Simulation summary

At the DFT-PBEsol level, 3C-SiC shows a calculated band gap of 1.24 eV. Experiment gives it a band gap of 2.3 eV (β (cubic, 3C)).